DFT results

## cubic BN, Al at an interstitial site, μ_i = μ_i(pure element) for every species
rev-vdW-DF2 with HSE06 band edges results
remark: a lower state may be missing; the guest may have taken a host atom's site; not checked against measurements
formation energy with Fermi level in mid gap: 12.05 eV
most stable charge with Fermi level in mid gap: 1 e

## the gas-phase reaction MoO2Br2 + Si(NH2)(OSiH3)3 → MoO2(NH2)Br + SiBr(OSiH3)3, second reactant: a molecular model of an amino group on oxide; surface modeled: silicon oxynitride
ωB97X-D3(BJ) results
Mo-Br distance (reacting bond in the first reactant): 2.38 Å
Mo-Br Mayer bond order (reacting bond in the first reactant): 1.03
Hirshfeld charge on the Mo in the first reactant: 0.83 e
Si-N distance (reacting bond in the second reactant): 1.70 Å
Si-N Mayer bond order (reacting bond in the second reactant): 1.31
Hirshfeld charge on the Si at the reaction site in the second reactant: 0.58 e

## dimerized Si(100)-(2×1) with one terminal Si-F bond per dimer atom, etch step (*O)(*Si)(*SiF)SiF + HF(g) → (*O)(*SiF)SiF2 + *SiH (HF breaking the Si-Si back bond; O inserted in one of its back bonds), A_cell = 1.18 nm²
rev-vdW-DF2//r²SCAN+rVV10 results
remark: not checked against measurements
adsorption energy before reaction (negative if bound): -0.39 eV
reaction energy (from the separated reactants to the product): -1.29 eV

## amorphous Ta2O5 with 4.7 OH per nm², reaction Ru(tmm)(CO)3 → Ru(tmm)(CO)2* + CO (Ru(tmm)(CO)3 = tricarbonyl(trimethylenemethane)ruthenium) at a full inhibitor layer of trimethoxy(propyl)silane (bound by Si(nPr)(OMe)3 + H* → SiC5H13O2* + CH4O; 1.6 per nm²), 1.27 nm² cell
optB88-vdW//r²SCAN+rVV10 results
remark: not checked against measurements; one patch of a glass that a learned potential made; the slab has a lower form
reaction energy (from the separated reactants to the adsorbed products): 0.25 eV
reaction energy (from the separated reactants to the separated products): 0.63 eV

## H at the Σ9 symmetric tilt grain boundary with [1-10] tilt axis and (221) habit plane in fcc Rh, ground-state solute position, one solute per 0.87 nm² of boundary
r2SCAN meta-GGA results
shortest H-Rh distance from the solute: 1.86 Å
Bader charge of the H solute: -0.09 e
Voronoi volume of the H solute: 10.1 Å³

## aqueous reaction between HF and the [BF2(OH)2]⁻ anion yielding H2O and [BF3(OH)]⁻, in pure water, 1 M undissociated molecules, continuum solvation only
DLPNO-CCSD(T)/CBS//B3LYP-D4 plus ωB97M-V/SMD solvation results
remark: ωB97M-V favors borates' fluorination far too much, to judge by measurements; the continuum hydrates HF too weakly
Gibbs energy of reaction at 25 °C: -51.4 kJ/mol

## clean W(110), tricarbonyl(trimethylenemethane)ruthenium adsorbed on a full inhibitor layer of butylphosphonic acid (bound by BuPO3H2 → PC4H10O3* + ½ H2; 5.4 per nm²), less one molecule per cell,, surface cell area 1.48 nm², p = 10 Pa
transition-state theory on optB88-vdW//r²SCAN+rVV10 results
remark: not checked against measurements; the reference layer relaxed to a lower form; with estimated vibrations
log10 of the equilibrium fractional coverage by the intact molecule, ignoring reactions (250 °C): -8.8

## gas-phase reaction RuCp(dmpd) + H2 → RuCpH + Hdmpd, dmpd: 2,4-dimethylpentadienyl
transition-state theory on r²SCAN-D4//PBE0-D3(BJ) results
remark: not checked against measurements; the saddle lies below the separated products; oxidative addition wasn't searched
log10 of the rate per molecule in s⁻¹ under 100 Pa of the co-reactant (200 °C): -19.2
log10 of the rate per molecule in s⁻¹ under 100 Pa of the co-reactant (300 °C): -13.8
log10 of the rate per molecule in s⁻¹ under 100 Pa of the co-reactant (400 °C): -10.1